Simulation summary

PBE+D3(BJ) run on BiSbSTe₂ [R3m], P substitutional on Te (P_Te) (next to 3 Bi and 3 S), +1% biaxial strain in the (0001) plane, 1/14 doping finished: lattice constant a = 4.239 angstrom
DFT (r2SCAN) run on LaSO [Cmce], (1 1 0) facet, t_film = 13.4 Å finished: ionization potential = 3.7 eV
DFT-PBEsol run on TiZr₂NbO₈ [Pmmm] (remark: doubtful) finished: average volume per atom = 12 Å3/atom
DFT (r2SCAN) run on ordered PbS₀.₈Se₀.₂ [C2/m], (1 0 0) facet, t_film = 12.3 Å finished: calculated E_g = 1.3 eV
DFT-PBE run on Hf4CN2 [I-4m2], (100) surface, 9.0 Å film finished: electron work function = 3.0 eV
WC run on ordered HgS₀.₈Se₀.₂ [I4̄m2] finished: calculated E_g = 0.0 eV
DFT (r2SCAN) run on WSSe [Pm], neutral vacant W site (Va_W) (site 2 of 4), 24-atom cell, μ_i = μ_i(pure element) (remark: doubtful: it includes the strain energy of another functional's geometry) finished: E_f = 5.5 eV
DFT (r2SCAN) run on LiCaN [Pnma], (0 1 0) facet, t_film = 5.4 Å finished: ionization potential = 3.3 eV
DFT (r2SCAN) run on PtCuO₂ [Pmna], (1 1 0) facet, t_film = 6.6 Å finished: calculated E_g = 0.0 eV
DFT-PBE run on MgAl₂O₄ spinel [Fd3̄m] finished: frequency of the highest optical mode at Γ in the computed cell = 735.4 cm⁻¹
MACE-MPA-0+D3(BJ) (machine-learned potential) run on Pb₄Zr₂TiSnO₁₂ [I4mm] finished: average volume per atom = 14 Å3/atom
DFT-PBE run on LiGaAsI [R3m], (112̄0) facet, t_film = 12.4 Å finished: surface formation energy = 0.3 J/m2
DFT (LDA) run on MgScPtSi [P63mc], (10-10) surface, 7.5 Å film finished: electron work function = 2.9 eV
DFT (LDA) run on AlB2-type NbB₂ [P6/mmm], (112̄0) facet, t_film = 6.2 Å finished: electron work function = 5.1 eV; vs lab value: NbB2 (P6/mmm): work function = 4.07 eV (298 K)
DFT-PBEsol run on orthorhombic NiGe [Pnma], (0 0 1) facet, t_film = 11.5 Å finished: surface formation energy = 1.7 J/m2
MACE-MPA-0 (machine-learned potential) run on PdNiGe₂ [P2₁/m], (0 1 0) facet, t_film = 3.5 Å finished: surface formation energy = 0.9 J/m2